DFT results

Task: estimate the DFT (r2SCAN) result for an O atom (bonded to 2 Ga and 1 Zn at 1.85 to 1.94 Å) in amorphous-phase InGaZnO<sub>4</sub> (quenched, defect-free, sample ID 5) (remark: such values missed their lab check; a learned potential made the glass).
Answer: electric quadrupole coupling constant C_Q of the O-17 nucleus 5.21 MHz and EFG asymmetry parameter η 0.42